| crystal | symmetry | case | functional | calculated Eg [eV] |
|---|---|---|---|---|
| CrPd2O6 | C2/m | freestanding sheet, 2-layer slab | r²SCAN+rVV10 | 0.00 |
| AsSeCl | P21/m | freestanding sheet, layer number N = 1 | HSEsol | 1.78 |